- CsCuBr$_3$ (No. 139): PET-OMat-S (machine-learned potential) elastic stiffness coefficient c$_{44}$ 6.06 GPa, Poisson's ratio (Voigt–Reuss–Hill average) 0.312, longitudinal acoustic velocity (polycrystalline average) 1.950 km s⁻¹, polycrystalline transverse sound velocity 1.019 km s⁻¹, Debye temperature from elastic wave velocities 105.8 K
- TiAuTl$_2$ (No. 123): MACE-MPA-0 (machine-learned potential) elastic stiffness coefficient c$_{44}$ 20.86 GPa, Poisson's ratio (Voigt–Reuss–Hill average) 0.364, longitudinal acoustic velocity (polycrystalline average) 2.736 km s⁻¹, polycrystalline transverse sound velocity 1.265 km s⁻¹, Debye temperature from elastic wave velocities 153.3 K
- Fe2Sb3 (R-3c): SevenNet-0 (machine-learned potential) (remark: doubtful: it relaxed to a cell whose proportions differ from the given one's by over 8%) elastic stiffness coefficient c$_{44}$ 44.44 GPa, Poisson's ratio (Voigt–Reuss–Hill average) 0.373, longitudinal acoustic velocity (polycrystalline average) 4.196 km s⁻¹, polycrystalline transverse sound velocity 1.888 km s⁻¹, Debye temperature from elastic wave velocities 234.3 K
- RbKCdTe (No. 216): r2SCAN elastic stiffness coefficient c$_{44}$ 11.04 GPa, Poisson's ratio (Voigt–Reuss–Hill average) 0.258, longitudinal acoustic velocity (polycrystalline average) 2.604 km s⁻¹, polycrystalline transverse sound velocity 1.488 km s⁻¹, Debye temperature from elastic wave velocities 145.7 K
- CuTa4W5 (P4/mmm): PET-OMAD-S (machine-learned potential) elastic stiffness coefficient c$_{44}$ 71.28 GPa, Poisson's ratio (Voigt–Reuss–Hill average) 0.372, longitudinal acoustic velocity (polycrystalline average) 4.248 km s⁻¹, polycrystalline transverse sound velocity 1.917 km s⁻¹, Debye temperature from elastic wave velocities 255.6 K
- NbAu4 (I4/mmm): SevenNet-l3i5 (machine-learned potential) elastic stiffness coefficient c$_{44}$ 7.73 GPa, Poisson's ratio (Voigt–Reuss–Hill average) 0.477
- Ni$_6$HfGe$_4$ (No. 187): PET-OMat-S (machine-learned potential) elastic stiffness coefficient c$_{44}$ 68.95 GPa, Poisson's ratio (Voigt–Reuss–Hill average) 0.350, longitudinal acoustic velocity (polycrystalline average) 5.045 km s⁻¹, polycrystalline transverse sound velocity 2.422 km s⁻¹, Debye temperature from elastic wave velocities 342.2 K
- InCuSc$_2$O$_4$ (No. 187): PBEsol elastic stiffness coefficient c$_{44}$ 25.87 GPa, Poisson's ratio (Voigt–Reuss–Hill average) 0.328, longitudinal acoustic velocity (polycrystalline average) 6.287 km s⁻¹, polycrystalline transverse sound velocity 3.183 km s⁻¹, Debye temperature from elastic wave velocities 446.9 K